{"formula": "Mo2 S8 V1 W1", "sg": "P3m1", "xc": "DFT (PBE)", "remark": "doubtful: it includes the strain energy of another functional's geometry", "ΔH_f [eV atom⁻¹]": -0.9}